## rhombohedral ordered Ga0.75Al0.25P (R3m), uniaxial [0001] strain of -2.4%, laterally clamped
PBEsol results
average nearest-neighbour interatomic distance: 2.326 angstrom
minimum distance from Al to its nearest neighbors: 2.330 angstrom
longest Al–X distance (X = first-shell neighbor): 2.343 angstrom

## HfZr4Se10 (P-3m1), +3% uniaxial strain along [11-20]
r2SCAN+rVV10 results
calculated energy gap: 0.59 eV